Calculated properties

the Ir3Si(101) surface (space group I4/mcm) (sites: 1) was studied in RPA, on RPBE's structures, where its E_ads^RPA(H2O) equals -0.57 eV, its E_ads^RPA(NH3) equals -1.13 eV and its H2O adsorption energy minus NH3 adsorption energy in the random phase approximation equals 0.56 eV.